Mg2GeO4 (Imma); HSE (remark: doubtful: it includes the strain energy of another functional's geometry); enthalpy of formation: -2.4 eV per atom
Mg₄TeSe₃ (P6₃mc); WC (remark: doubtful: it includes the strain energy of another functional's geometry); enthalpy of formation: -1.1 eV per atom